TiSiO4 (Cmmm) was studied in MACE-MPA-0 (machine-learned potential), where its bulk modulus equals 249 GPa.

Within r2SCAN meta-GGA, Rh2P (Fm-3m) (on the lattice of Rh2As) is found to have a bulk modulus of 143 GPa.